First-principles data

r2SCAN-D4//ωB97X-D3(BJ) gives the gas-phase dissociative ionization e⁻ + Ti(OH)3 → Ti(OH)2 + OH⁺ + 2 e⁻ (remark: not checked against measurements) a thermodynamic energy threshold E_thr at 0 K of 18.10 eV.